Simulation summary

DFT (r2SCAN) predicts that a neutral rhodium-site vacancy (V<sub>Rh</sub>) (next to 8 Rh and 4 Sn) in tetragonal WRh<sub>6</sub>Sn (P4/mmm) (32 atoms/cell) has a density of states N(E) averaged over approximately E<sub>F</sub> ± 0.4 eV of 0.641 states/eV per atom.